Compound	Case	Theory	Remark	EB(Hf 4f7/2) (adsorbate-free surface E_vac = 0, calibrated to one experimental line) [eV]
hydroxyl-covered monoclinic HfO2(-111) with OH densities of 2.3 nm⁻² (terminal) and 2.3 nm⁻² (bridging)	surface Hf atom (bonded to 6 O, and to N of the adsorbate; 1.8 Å below the adsorbate-free surface's top heavy atom) beside intact adsorbed HNEtMe, coverage 0.76 per nm²	r²SCAN ΔSCF on r²SCAN+rVV10 geometries	its lab check passed, but had no case like this; its calibration, in a metal, may not carry over; less sure for a transition metal in a compound	21.47